Simulation summary

Calculations on Y4PNS2 [P2/m] with vdW-DF yield an energy of formation of -2.07 eV/atom.
With PBEsol, we obtain for BaRh2Cd [R-3m] an energy of formation of -0.13 eV/atom.
With PET-OMat-S (machine-learned potential), we obtain for tetragonal Ta₃TiRh₄ [I4/mmm, #139] an energy of formation of -0.52 eV/atom.
With LAK, we obtain for Hf2RhZn [Fm-3m] (remark: doubtful: it includes the strain energy of another functional's geometry) an energy of formation of -0.45 eV/atom.
Calculations on cubic MgZrPtAg [F-43m, #216] with PBEsol yield an energy of formation of -0.58 eV/atom.
Calculations on γ′-TaCo₃ with HSE06 yield an energy of formation of 0.22 eV/atom.
Calculations on monoclinic ordered ZnSiP₀.₅Sb₁.₅ [C2, #5] with HSE06 yield an energy of formation of -0.10 eV/atom.
With LDA, we obtain for rhombohedral FrRuF₆ [R-3, #148] (remark: doubtful: it includes the strain energy of another functional's geometry) an energy of formation of -2.27 eV/atom.
With SCAN+rVV10, we obtain for YSeI [Pmmn] an energy of formation of -2.05 eV/atom.
With HSE06, we obtain for AgCu2Sn2 [P-6m2] an energy of formation of 0.20 eV/atom.
Calculations on trigonal ordered In₀.₅Al₀.₅As₀.₂₅Sb₀.₇₅ [P3m1, #156] with PBEsol yield an energy of formation of -0.11 eV/atom.
With PBEsol, we obtain for Ga2AlN2As [Imm2] an energy of formation of -0.47 eV/atom.